DFT results

## CuNi3 (Pm-3m, #221)
r²SCAN results
net spin moment: 0.43 μB per atom

## MoBSe3 (P-3m1, #164), (0001) slab
r2SCAN+rVV10 results
E_surf: 0.17 J/m²